Computed values

Calculations on NaInTa(PO4)3 in No. 161 with DFT-r2SCAN yield an EFG tensor eigenvalue Vzz for Na of -0.70 ×10²¹ V/m², a Na-site field-gradient asymmetry parameter of 0.00, a size of the Na NMR quadrupolar coupling CQ of 1.76 MHz, a highest Na NQR frequency of 0.879 MHz, an EFG tensor eigenvalue Vzz for In of 2.69 ×10²¹ V/m² and an In-site field-gradient asymmetry parameter of 0.00.

With r2SCAN+rVV10, we obtain for C14H12N2O6 in P21/c a me* of 8.40 m_e.

Calculations on Sr4GaSn3 in Pmm2 with DFT-r2SCAN yield a density of states at the Fermi level with spin-orbit coupling of 0.27 per eV per atom.

With r2SCAN+rVV10, we obtain for C8H14N2O7 in No. 2 an average Bader charge of C of 0.81 e, an average Bader charge of H of 0.36 e, an average Bader charge of O of -1.25 e and an average Bader charge of N of -1.36 e.

With r2SCAN+U, we obtain for quadruple perovskite SmCu3Mn4O12 (remark: 4f levels left out) a net magnetic moment excluding 4f moments of 10.00 μB per formula unit, a μ₀M (excl. 4f moments) of 0.60 T and a spin polarization P at EF (%, excl. 4f moments) of 100.

With DFT-r2SCAN, we obtain for FeOsZn in No. 129 a density of states at the Fermi level with spin-orbit coupling of 0.40 per eV per atom and an atomization energy per atom with SOC of 4.53 eV atom⁻¹.

With r2SCAN+U, we obtain for Cd2Cr2O7 in P-1 a calculated smallest direct band-gap energy Eg,dir of 0.71 eV.

Calculations on Ta2V3Mo6 in No. 12 with DFT-r2SCAN yield an EFG tensor eigenvalue Vzz for Ta of -1.91 ×10²¹ V/m², a Ta-site field-gradient asymmetry parameter of 0.02, a size of the Ta NMR quadrupolar coupling CQ of 147 MHz and a highest Ta NQR frequency of 31.4 MHz.

With DFT-r2SCAN, we obtain for YAg2Zn10 in No. 69 a mean atomic volume of 15.9 A^3/atom.

With DFT-r2SCAN, we obtain for La4AgGeO in No. 63 a Drude plasma energy ħΩ_p of 1.79 eV, an rms Fermi velocity ⟨v_F²⟩^(1/2) of 2.41 ×10⁵ m/s, a ρλ of 38.6 ×10⁻¹⁶ Ω m², a lowest Drude plasma frequency of 1.65 eV, a largest principal plasma frequency of 1.87 eV and a ρλ along the most favorable axis of 35.6 ×10⁻¹⁶ Ω m².

With r2SCAN shifted to the HSE06 gap, we obtain for YPaV2O8 in I-4m2 a long-wavelength index of refraction of 2.38, a high-frequency dielectric constant of 5.69, an index of refraction at 589 nm of 2.87, a birefringence in the long-wavelength limit of 0.013, a Δn at 589 nm of 0.029 and a direct absorption onset at α = 1 μm⁻¹ of 1.59 eV.

Calculations on Ag2CrF5 in Immm with r2SCAN+U shifted to the HSE06 gap yield a long-wavelength index of refraction of 1.68, a high-frequency dielectric constant of 2.84, an index of refraction at 589 nm of 1.71, a birefringence in the long-wavelength limit of 0.086, a Δn at 589 nm of 0.097 and an Abbe number of 39.